First-principles data

Formula  Space group  Case  Method  Calculated Eg [eV]  measured
S₈O  Pca2₁  under 4 GPa pressure  rev-vdW-DF2  1.7  -
MgSiO₃ post-perovskite  -  under 1.5 GPa pressure  LC-ωPBE  13.3  MgSiO3 (enstatite, Pbca) at ambient pressure: band gap = 8.8 eV (300 K, normal-incidence specular reflectance)
Sr₆Pt₂Au  P3̄1m  biaxially strained by +2.4% in the (0001) plane, cell otherwise fixed  r²SCAN  0.0  -
Pt2PdSe6  P-31m  P-31m order with 67% unlike pairs  r²SCAN+D3(BJ)  0.0  -
Ti₂ZrTaW₄Si₄  Amm2  -  PBEsol  0.0  -
tetragonal CrB  I41/amd  -  LAK  0.0  CrB (orthorhombic, Bf type, Cmcm): band gap = 0 eV (metallic, no gap)
CsCl-type NpSe  -  -  MS1  0.0  -
ZrVO₄  P2/c  FM ordering  HSE06  2.4  -
NbO₂  I4₁/amd  ε_biax = +3% in the (001) plane  AM05  0.0  unstrained NbO2 (I41/a): band gap = 0.88 eV
Fe₅Co₂Pt₂Ni  P4mm  ε_biax = +2.4% in the (100) plane  r²SCAN  0.0  -
BeCdZnSe₃  Imm2  -  HSE06  2.4  -
Mo3ReS8  P-6m2  -  rev-vdW-DF2  0.0  -